According to r²SCAN+rVV10, C13H14O3S2 (P2_1, No. 4) has a mean electron effective mass of 12.00 m_e.
According to r²SCAN+rVV10, Bi4HgSeS6 (C2/m, No. 12) has a mean electron effective mass of 0.22 m_e.
At the r²SCAN+rVV10 level, C12H16CaK2N12O16 (C2/m, No. 12) shows a mean electron effective mass of 3.50 m_e.
According to r²SCAN+rVV10, RbBeSnCl5 (C2/c) has a mean electron effective mass of 1.60 m_e.
At the r²SCAN+rVV10 level, C7H11NO4 (P2_1, No. 4) shows a mean electron effective mass of 6.10 m_e.
According to r²SCAN+rVV10, C4H5FO2 (P21/c) has a mean electron effective mass of 3.20 m_e.
At the r²SCAN+rVV10 level, Rb2OsBr6 (I4/mmm, No. 139) shows a mean electron effective mass of 6.40 m_e.
At the r²SCAN+rVV10 level, Na3AcS3 (R-3, No. 148) shows a mean electron effective mass of 0.38 m_e.